Calculated properties

We ran PBEsol on the indium aluminum phosphide In5AlP6 (#8) (ε_[001] = -3%, uniaxial) and found that its direction-averaged hole mass mh (harmonic mean) is 0.171 mₑ, its elastic strain energy is 6.696 meV per atom and its applied uniaxial stress (σ > 0 for tension) is -2.927 GPa.
We ran vdW-DF on ordered CdS0.5Se0.5 (#160) and found that its direction-averaged hole mass mh (harmonic mean) is 0.248 mₑ.
When the iridium phosphide IrP2 (#14) is calculated with PBEsol (remark: doubtful), the direction-averaged hole mass mh (harmonic mean) is 0.408 mₑ.
When Br2 Cs4 F1 H1 (#65) (-3.6% biaxial strain in (010), no Poisson relaxation) is calculated with PBE (remark: doubtful), the direction-averaged hole mass mh (harmonic mean) is 5.646 mₑ.
When the calcium scandium zirconium oxide CaSc2ZrO6 (#14) is calculated with PBE, the direction-averaged hole mass mh (harmonic mean) is 1.202 mₑ.
We ran PBE on Ge1 S6 Si1 Sn1 (#9) and found that its direction-averaged hole mass mh (harmonic mean) is 1.357 mₑ.
When alpha-CsSnBr3 (+0.8% isotropic strain within the (001) plane) is calculated with PBEsol, the direction-averaged hole mass mh (harmonic mean) is 0.035 mₑ and the direction-averaged in-plane stress σip (positive for tension) is 0.444 GPa.
We ran PBE on NaCa2V3O10 (P4/mmm) (remark: doubtful: the gap is so narrow that the bands may be inverted) and found that its direction-averaged hole mass mh (harmonic mean) is 2.009 mₑ.
We ran r2SCAN on In3GaP4 (R3m) (+3% uniaxial strain along [0001]) and found that its direction-averaged hole mass mh (harmonic mean) is 0.181 mₑ.
When ordered Ba0.5Sr0.5Hf0.5Ti0.5O3 (#129) is calculated with LDA (remark: doubtful), the direction-averaged hole mass mh (harmonic mean) is 1.215 mₑ.
When ordered Hf0.5Zr0.5O2 (#11) is calculated with PBEsol (remark: doubtful), the direction-averaged hole mass mh (harmonic mean) is 1.627 mₑ.
We ran LDA on Ge2 Sb1 Sc1 Te5 (#156) (+0.75% isotropic strain within the (0001) plane) and found that its direction-averaged hole mass mh (harmonic mean) is 0.123 mₑ.
We ran PBEsol on the lutetium titanium oxide Lu4Ti3O12 (#148) and found that its direction-averaged hole mass mh (harmonic mean) is 0.902 mₑ.
We ran GFN1-xTB (tight binding) on BN (P-6m2) (remark: doubtful) and found that its direction-averaged hole mass mh (harmonic mean) is 1.854 mₑ.
When the gallium aluminum nitride GaAl2N3 (#21) (+3% isotropic strain within the (100) plane) is calculated with r2SCAN, the direction-averaged hole mass mh (harmonic mean) is 0.585 mₑ, the elastic strain energy is 16.24 meV per atom and the direction-averaged in-plane stress σip (positive for tension) is 7.821 GPa.
When Ge1 O8 Si2 Ti1 (#156) (at the lattice parameters of ZrGeSi2O8) is calculated with revTPSS, the direction-averaged hole mass mh (harmonic mean) is 1.892 mₑ.